| crystal | space group | case | functional | remark | result |
|---|---|---|---|---|---|
| Pt₁₀TaHf | C2/m, no. 12 | -3% equibiaxial strain in (001) | DFT-r2SCAN | - | density of states N(E) averaged over approximately E_F ± 0.4 eV 0.677 states/eV per atom; mean in-plane stress σ_∥ (positive = tensile) -10.31 GPa |
| MgSr2Al7 | P-4m2 | - | WC | doubtful | density of states N(E) averaged over approximately E_F ± 0.2 eV 0.267 states/eV per atom |
| SnPbAg₂Cl₆ | R3, no. 146 | - | DFT-PBEsol | - | computed smallest valence-to-conduction band gap at the same k-point 2.656 eV |
| Nb₂CrCN₂ | Immm, no. 71 | +3% equibiaxial strain in (010) | LDA (VWN) | - | net magnetic moment μ 0.00 μB per atom |
| AlGa₂NSb₂ | Imm2, no. 44 | - | optB86b-vdW | - | density of states N(E) averaged over approximately E_F ± 0.2 eV 0.140 states/eV per atom |
| PtCaSi₂ | P6₃/mmc, no. 194 | cell parameters taken from CaNiSi₂ | DFT-HSE06 | - | computed E_gap 0.00 eV |
| LiSrP | P-6m2 | +2.4% biaxial strain in the (11-20) plane | DFT-r2SCAN | - | ΔE vs. the undeformed cell 8.292 meV/atom; mean in-plane stress σ_∥ (positive = tensile) 2.330 GPa |
| Lu2RuNi3 | R-3m | -1.2% biaxial strain in the (10-10) plane | DFT-HSE06 | - | lowest q = 0 optical phonon frequency ν_opt (minus sign if imaginary) 96.03 cm-1 |
| SrSiAs2 | I-42d | - | DFT-PBEsol | - | incompressibility 49 GPa |
| Sr₂SiO₄ (strontium orthosilicate) | I4/mmm, no. 139 | - | DFT-HSE06 | - | computed E_gap 5.83 eV |
| La₄Sb₂S₃ | P3̄m1, no. 164 | - | optB88-vdW | - | V/N 32.2 Å³/atom |
| GaIn₃P₂Sb₂ | C2, no. 5 | +2% equibiaxial strain in (100) | MACE-MPA-0 (machine-learned potential) | without LO-TO splitting | highest Γ-point phonon frequency 309 cm-1 |